crystal	space group	theory	remark	total magnetic moment per atom [μ_B/atom]
Na$_{2}$In$_{3}$Bi$_{3}$	#156	PBEsol	-	0.00
MgRu$_{5}$	#193	r2SCAN	the magnetic order is undecided	0.00
LaAl$_{2}$Si$_{2}$	#139	r2SCAN	-	0.00
Er$_{2}$Mo$_{4}$Mn$_{3}$B$_{6}$	#166	r2SCAN	4f moments left out	0.00